First-principles data

According to diffusion Monte Carlo on cohesion (with LDA's fixed nodes, against r²SCAN+rVV10), cubic aluminium phosphide has a correction by diffusion Monte Carlo to the cohesive energy of -0.17 eV per atom.
According to diffusion Monte Carlo on cohesion (with LDA's fixed nodes, against r²SCAN), double perovskite calcium orthotellurate has a correction by diffusion Monte Carlo to the cohesive energy of -0.23 eV per atom.
At the diffusion Monte Carlo on cohesion (with LDA's fixed nodes, against r²SCAN+rVV10) level, KBaSb (P-62m, No. 189) shows a correction by diffusion Monte Carlo to the cohesive energy of -0.19 eV per atom.
According to diffusion Monte Carlo on cohesion (with LDA's fixed nodes, against r²SCAN+rVV10), K2NaScCl6 (Fm-3m, No. 225) has a correction by diffusion Monte Carlo to the cohesive energy of -0.05 eV per atom.
According to diffusion Monte Carlo on cohesion (with LDA's fixed nodes, against r²SCAN), Be15B2C7 (R3m, No. 160) has a correction by diffusion Monte Carlo to the cohesive energy of -0.32 eV per atom.
According to diffusion Monte Carlo on cohesion (with LDA's fixed nodes, against r²SCAN+rVV10), As2TeSe2 (R3m) has a correction by diffusion Monte Carlo to the cohesive energy of -0.23 eV per atom.
According to diffusion Monte Carlo on cohesion (with LDA's fixed nodes, against r²SCAN+rVV10), P4S3 (R3m) has a correction by diffusion Monte Carlo to the cohesive energy of -0.22 eV per atom.
According to diffusion Monte Carlo on cohesion (with LDA's fixed nodes, against r²SCAN+rVV10), Y4C3 (I-43d, No. 220) has a correction by diffusion Monte Carlo to the cohesive energy of -0.17 eV per atom.
At the diffusion Monte Carlo on cohesion (with LDA's fixed nodes, against r²SCAN) level, α-tellurium dioxide (P41212, No. 92) shows a correction by diffusion Monte Carlo to the cohesive energy of -0.23 eV per atom.
According to diffusion Monte Carlo on cohesion (with LDA's fixed nodes, against r²SCAN), MgBe5P4 (P21/c, No. 14) has a correction by diffusion Monte Carlo to the cohesive energy of -0.28 eV per atom.
According to diffusion Monte Carlo on cohesion (with LDA's fixed nodes, against r²SCAN), beryllium phosphide (Be3P2) (P42/nmc, No. 137) has a correction by diffusion Monte Carlo to the cohesive energy of -0.28 eV per atom.
According to diffusion Monte Carlo on cohesion (with LDA's fixed nodes, against r²SCAN), cesium tellurite (Cs2TeO3) (P-3, No. 147) has a correction by diffusion Monte Carlo to the cohesive energy of -0.21 eV per atom.
At the diffusion Monte Carlo on cohesion (with LDA's fixed nodes, against r²SCAN) level, aluminium arsenate (AlAsO4) (I41md, No. 109) shows a correction by diffusion Monte Carlo to the cohesive energy of 0.04 eV per atom.
According to diffusion Monte Carlo on cohesion (with LDA's fixed nodes, against r²SCAN+rVV10), vacancy-ordered double perovskite rubidium hexachlorotellurate (Fm-3m, No. 225) has a correction by diffusion Monte Carlo to the cohesive energy of -0.14 eV per atom.
According to diffusion Monte Carlo on cohesion (with LDA's fixed nodes, against r²SCAN), boric oxide (B2O3) (Fdd2, No. 43) has a correction by diffusion Monte Carlo to the cohesive energy of -0.02 eV per atom.
At the diffusion Monte Carlo on cohesion (with LDA's fixed nodes, against r²SCAN) level, CsSeO3 (P21/m) shows a correction by diffusion Monte Carlo to the cohesive energy of -0.09 eV per atom.
At the diffusion Monte Carlo on cohesion (with LDA's fixed nodes, against r²SCAN) level, CaMg2Sb2 (P-3m1, No. 164) shows a correction by diffusion Monte Carlo to the cohesive energy of -0.15 eV per atom.
At the diffusion Monte Carlo on cohesion (with LDA's fixed nodes, against r²SCAN) level, β-tellurium trioxide shows a correction by diffusion Monte Carlo to the cohesive energy of -0.40 eV per atom.
According to diffusion Monte Carlo on cohesion (with LDA's fixed nodes, against r²SCAN), γ-Be2(BO3)F has a correction by diffusion Monte Carlo to the cohesive energy of -0.09 eV per atom.
According to diffusion Monte Carlo on cohesion (with LDA's fixed nodes, against r²SCAN), vaterite-type yttrium borate (C2/c, No. 15) has a correction by diffusion Monte Carlo to the cohesive energy of 0.11 eV per atom.
According to diffusion Monte Carlo on cohesion (with LDA's fixed nodes, against r²SCAN+rVV10), Ca(H2PO4)2·H2O (P-1, No. 2) has a correction by diffusion Monte Carlo to the cohesive energy of -0.10 eV per atom.
According to diffusion Monte Carlo on cohesion (with LDA's fixed nodes, against r²SCAN), wurtzite BeO (P63mc) has a correction by diffusion Monte Carlo to the cohesive energy of -0.22 eV per atom.
At the diffusion Monte Carlo on cohesion (with LDA's fixed nodes, against r²SCAN+rVV10) level, BeB7 (Ima2, No. 46) shows a correction by diffusion Monte Carlo to the cohesive energy of -0.34 eV per atom.
At the diffusion Monte Carlo on cohesion (with LDA's fixed nodes, against r²SCAN) level, calcium magnesium silicide (CaMgSi) (Pnma, No. 62) shows a correction by diffusion Monte Carlo to the cohesive energy of -0.25 eV per atom.